Computed values

We ran BLYP on neutral Se on the Te site (site 2 of 4) in In$_6$GaTe$_4$Se$_3$ (space group #8) (42-atom supercell) and found that its density of states within about 0.4 eV of the Fermi level is 0.401 states/eV per atom.
When SrPdAuGa$_2$ (space group #67) is calculated with r2SCAN+D3(BJ)+SOC, the density of states within about 0.4 eV of the Fermi level is 0.461 states/eV per atom.
When neutral Al on the Zr site in ZrTa$_2$Al$_4$ (space group #139) (28-atom supercell) is calculated with PBEsol, the density of states within about 0.4 eV of the Fermi level is 0.446 states/eV per atom.
We ran r2SCAN on a neutral Pt interstitial in La6IrCoPt2 (space group R3) (30-atom cell) and found that its density of states within about 0.4 eV of the Fermi level is 0.742 states/eV per atom.
We ran OFR2 on Ni$_2$AgIn (space group #187) and found that its density of states within about 0.4 eV of the Fermi level is 0.974 states/eV per atom.
We ran LDA on Ti$_3$Se$_5$ (space group #2) and found that its density of states within about 0.4 eV of the Fermi level is 0.656 states/eV per atom.
When a Br dopant on a S site in uranium oxysulfide (UOS) (space group #129) (substitution level 1/8) is calculated with r2SCAN (remark: doubtful), the density of states within about 0.4 eV of the Fermi level is 0.563 states/eV per atom and the spin polarisation near the Fermi level is 98.24 %.
When Ti$_7$RhAl$_4$C$_4$ (space group #39) (two solute atoms far from each other) is calculated with LDA, the density of states within about 0.4 eV of the Fermi level is 0.580 states/eV per atom.
We ran r2SCAN on LaYSbTe (space group R3m) and found that its density of states within about 0.4 eV of the Fermi level is 0.438 states/eV per atom.
We ran HSEsol on Ca2Cu3AlGe4 (space group P-4m2) and found that its density of states within about 0.4 eV of the Fermi level is 0.218 states/eV per atom.
We ran r2SCAN+SOC on a N dopant on a C site (site 3 of 5) in Si$_6$C$_5$Ge (space group #6) (substitution level 1/10) and found that its density of states within about 0.4 eV of the Fermi level is 0.113 states/eV per atom.
We ran PBEsol on neutral Mo on the Se site (site 2 of 7) in TiMo$_3$Se$_7$Te (space group #1) (24-atom supercell) (remark: doubtful: the cells may differ in a second way, such as a distortion that only some of them made, so their differences needn't come from the stated change) and found that its density of states within about 0.4 eV of the Fermi level is 0.325 states/eV per atom.
When KAuGa$_2$Te$_4$ (space group #82) is calculated with LAK, the density of states within about 0.4 eV of the Fermi level is 0.218 states/eV per atom.
When Cu3Au-type CrPt$_3$ is calculated with HSEsol (remark: doubtful: the cells may be in different spin or electronic states, so their differences needn't come from the stated change), the density of states within about 0.4 eV of the Fermi level is 0.911 states/eV per atom and the spin polarisation near the Fermi level is 42.29 %.
When a Mn dopant on a Ni site in MgNi$_2$ (space group #227) (substitution level 1/16) is calculated with TM, the density of states within about 0.4 eV of the Fermi level is 0.860 states/eV per atom, the spin polarisation near the Fermi level is 1.00 % and the largest spin moment on one atom is 3.002 μB.
We ran r2SCAN+D3(BJ)-ATM on a neutral C interstitial defect in Ti$_3$Pd$_5$ (space group #72) (32-atom supercell) and found that its density of states within about 0.4 eV of the Fermi level is 0.680 states/eV per atom.
When Mg6In8Ga (space group R-3) is calculated with PBEsol, the density of states within about 0.4 eV of the Fermi level is 0.411 states/eV per atom, the shear modulus (Hill average) is 9.83 GPa, the Young's modulus (Hill average) is 27.39 GPa, the elastic constant C11 is 52.60 GPa, the elastic constant C12 is 33.13 GPa and the elastic constant C13 is 38.76 GPa.
When a neutral native Sr interstitial in Sr$_3$LaPd$_4$ (space group #123) (32-atom supercell) is calculated with vdW-DF2, the density of states within about 0.4 eV of the Fermi level is 0.431 states/eV per atom.
When a neutral Au vacancy (next to 4 Ag and 8 Au) in Au3Ag2 (space group P4/m) (30-atom cell) is calculated with HSE06, the density of states within about 0.4 eV of the Fermi level is 0.230 states/eV per atom.
We ran r2SCAN+rVV10 on a Mn dopant on a Co site (9-fold site) in Y$_6$Co$_2$Zn (space group #71) (substitution level 1/8) and found that its density of states within about 0.4 eV of the Fermi level is 0.951 states/eV per atom, its spin polarisation near the Fermi level is -16.82 %, its net spin moment of the cell is 3.225 μB and its largest spin moment on one atom is 3.349 μB.
When Sc$_8$C$_4$S$_2$TeSe (space group #44) is calculated with BEEF-vdW, the density of states within about 0.4 eV of the Fermi level is 0.160 states/eV per atom.
When Ca$_3$Cu$_3$Ga$_6$SnSi$_2$ (space group #5) is calculated with N12, the density of states within about 0.4 eV of the Fermi level is 0.233 states/eV per atom.
When LaNi$_3$Cu (space group #74) is calculated with HSE06, the density of states within about 0.4 eV of the Fermi level is 0.369 states/eV per atom.
When a neutral Ga-on-Pt antisite in Zr2PtGa3 (space group P63/mmc) (36-atom cell) is calculated with HSE06, the density of states within about 0.4 eV of the Fermi level is 0.544 states/eV per atom.